Computed values

LaSb [P4/mmm], (110) surface, 17.5 Å film by optB86b-vdW → surface energy 0.9 J m-2
(10-10) AuBi2Sb surface [R-3m], 5.0 Å thick film by HSE06 (remark: doubtful: it includes the strain energy of another functional's geometry) → surface energy 0.2 J m-2
(100) In2AlN3 surface [I-4m2], 6.7 Å thick film by HSE06 → surface energy 1.7 J m-2
(001) WRu2 surface [I41/amd], 5.9 Å thick film by HSE06 (remark: doubtful: it includes the strain energy of another functional's geometry) → surface energy 3.7 J m-2
(010) Mn2Fe5 surface [P-1], 10.6 Å thick film by PET-OMat-S (machine-learned potential) → surface energy 2.6 J m-2
(010) BeZnS2 surface [Pmc21], 6.3 Å thick film by HSE06 → surface energy 0.5 J m-2
(001) LaBrI2 surface [P21/m], 22.5 Å thick film by PBEsol → surface energy 0.1 J m-2
(100) Ti4Co surface [I4/m], 10.5 Å thick film by HISS (remark: doubtful: it includes the strain energy of another functional's geometry) → surface energy 2.3 J m-2
(100) SrAg2GeSi surface [I4mm], 4.4 Å thick film by r²SCAN → surface energy 1.0 J m-2
(110) Ag2BiSbSe4 surface [Imma], 8.6 Å thick film by PET-MAD-S 1.6 (machine-learned potential) → surface energy 0.3 J m-2
(010) TaNi4Ga surface [C2/m], 11.7 Å thick film by HSEsol (remark: doubtful: it includes the strain energy of another functional's geometry) → surface energy 2.6 J m-2
(111) UGe3 surface [Pm-3m], 9.6 Å thick film by PET-MAD-S 1.6 (machine-learned potential) → surface energy 1.1 J m-2